Q: What does DFT (PBEsol) give for NaAlS2 in I4/mcm?
A: The volume is 19.4 Å³ per atom.

Task: estimate the r2SCAN meta-GGA result for ordered CaMg₀.₅Cd₀.₅ in Fm3̄m, no. 225.
Answer: volume 29.3 Å³ per atom

Task: estimate the r2SCAN meta-GGA result for PbSbTe2 in R-3m.
Answer: formation energy -0.14 eV per atom

Task: estimate the r2SCAN meta-GGA result for Br₂F₂NaSb in P1̄, no. 2.
Answer: volume 25.1 Å³ per atom

Q: What does r2SCAN with independent particles and HSE06's gap, at 1064 nm give for AgKNaPS₄ in I4̄, no. 82 (gap: HSE06, wavelength: 1064, thickness: 500)?
A: The refractive index at 1064 nm, if that lies below the direct gap is 2.12 and the birefringence at 1064 nm, if that lies below the direct gap is 0.083.

Task: estimate the rev-vdW-DF2 result for Cu2GeTe3 in Imm2.
Answer: formation energy -0.06 eV per atom
Measurements on Cu2GeTe3 (phase not stated) find a formation enthalpy of -92 kJ/mol (298 K, EMF).

Q: What does r2SCAN+rVV10 give for Br₅Cl₃TaTl in P1, no. 1?
A: The static dielectric constant is 16.0.

Q: What does vdW-DF3-opt2 give for ClNO₃ in P2₁, no. 4?
A: The volume is 16.2 Å³ per atom.

Q: What does r2SCAN+rVV10 give for NaPbSb in P6₃mc, no. 186?
A: The formation energy is -0.23 eV per atom.

Q: What does GW (G₀W₀@r2SCAN) give for ScPS4 in P4/nbm?
A: The calculated band gap is 2.46 eV.

Task: estimate the HSE06 hybrid DFT result for AsClTe in C2/m, no. 12.
Answer: calculated least direct gap 1.58 eV

Q: What does PBEsol, for the best-conducting or the mean polarisation give for SrPd2Ga2 in I4/mmm (wavelength: 633, thickness: 10) (remark: above a zero of ε1 at 3.80 eV that is too damped to count)?
A: The energy of the lowest plasmon for the best-conducting or the mean polarisation is 12.47 eV.